Calculated properties

CaZnPb (P6₃mc) was studied in DFT-r2SCAN, where its density of states within about 0.2 eV of the Fermi level equals 0.098 states/eV per atom.
a (001)-oriented MgTbNi surface (Cmcm) (d_slab = 5.9 Å) was studied in DFT-PBEsol, where its density of states within about 0.2 eV of the Fermi level equals 3.086 states/eV per atom, its spin polarisation near the Fermi level equals -73.57 % and its largest spin moment on one atom equals 5.896 μB.
The (110) surface of Pt2ZnSi2 (C2/m) (4.1 Å film) was studied in DFT-PBEsol, where its density of states within about 0.2 eV of the Fermi level equals 0.490 states/eV per atom.
Within DFT-PBEsol, the (110) surface of Rh5Pt3 (P4/mmm) (5.7 Å film) (remark: doubtful) is found to have a density of states within about 0.2 eV of the Fermi level of 1.599 states/eV per atom.
a (110)-oriented TiWN surface (I4₁md) (d_slab = 6.0 Å) was studied in v2-sregTM, where its density of states within about 0.2 eV of the Fermi level equals 0.812 states/eV per atom.
Within DFT-r2SCAN, a two-dimensional crystal of Hf₂TiTe₆ (C2/m) (layer count 2) is found to have a density of states within about 0.2 eV of the Fermi level of 0.276 states/eV per atom.
Within DFT-PBEsol, a (11-20)-oriented BaAgBi surface (P-6m2) (d_slab = 12.2 Å) is found to have a density of states within about 0.2 eV of the Fermi level of 0.170 states/eV per atom.
Within DFT-PBEsol, a (10-10)-oriented Ru₂Ir₂CuAl₃ surface (R-3m) (d_slab = 6.1 Å) is found to have a density of states within about 0.2 eV of the Fermi level of 1.006 states/eV per atom.
a (110)-oriented Pd₈AuSn₂ surface (C2/m) (d_slab = 7.8 Å) was studied in HSEsol, where its density of states within about 0.2 eV of the Fermi level equals 0.318 states/eV per atom.
Within DFT-PBEsol, a (100)-oriented CoAu₂Zn₅ surface (I4/mmm) (d_slab = 7.9 Å) is found to have a density of states within about 0.2 eV of the Fermi level of 0.369 states/eV per atom.
Within HISS+SOC, a (001)-oriented Ta₂RuPt surface (C2/m) (d_slab = 14.5 Å) is found to have a density of states within about 0.2 eV of the Fermi level of 0.497 states/eV per atom.
Within r2SCAN+SOC, the (110) surface of W2Rh3Zn (P4/mmm) (3.9 Å film) is found to have a density of states within about 0.2 eV of the Fermi level of 1.068 states/eV per atom.
a (101)-oriented Mg₃Ge₂ surface (P4₃2₁2) (d_slab = 9.9 Å) was studied in DFT (LDA), where its density of states within about 0.2 eV of the Fermi level equals 0.239 states/eV per atom.
Within DFT-r2SCAN, Cs2HgBr (Cmcm) is found to have a density of states within about 0.2 eV of the Fermi level of 0.495 states/eV per atom.
Sc₅Ru₄Au (P4/mmm) was studied in SOGGA, where its density of states within about 0.2 eV of the Fermi level equals 0.629 states/eV per atom.
Within DFT-HSE06, the (100) surface of FePt2Ga (I4/mmm) (7.8 Å film) is found to have a density of states within about 0.2 eV of the Fermi level of 0.309 states/eV per atom.
Within DFT-PBEsol, LaRhGe₂ (Cmcm) is found to have a density of states within about 0.2 eV of the Fermi level of 0.519 states/eV per atom.
a (010)-oriented La₂PtGa surface (P2₁/m) (d_slab = 13.0 Å) was studied in r2SCAN+SOC, where its density of states within about 0.2 eV of the Fermi level equals 0.943 states/eV per atom.
Ti5NiGa4 (P4/mmm) was studied in r2SCAN+rVV10, where its density of states within about 0.2 eV of the Fermi level equals 0.744 states/eV per atom.
ScCrAs₂ (R-3m) was studied in mBEEF, where its density of states within about 0.2 eV of the Fermi level equals 0.125 states/eV per atom, its spin polarisation near the Fermi level equals -10.65 % and its largest spin moment on one atom equals 3.121 μB.
Within N12, a (110)-oriented Ti₃CuZn₂ surface (P4/mmm) (d_slab = 7.8 Å) is found to have a density of states within about 0.2 eV of the Fermi level of 1.409 states/eV per atom.
Within DFT-r2SCAN, a (10-10)-oriented La₃RhAl₃Sn₂ surface (P-62m) (d_slab = 6.4 Å) is found to have a density of states within about 0.2 eV of the Fermi level of 0.796 states/eV per atom.
Within DFT-PBEsol, Au₂Pd₃Sn₂ (C2/m) is found to have a density of states within about 0.2 eV of the Fermi level of 0.311 states/eV per atom.
Within WC, a (110)-oriented ordered Mg₁.₅Zn₀.₅In surface (P4/mmm) (d_slab = 8.9 Å) is found to have a density of states within about 0.2 eV of the Fermi level of 0.428 states/eV per atom.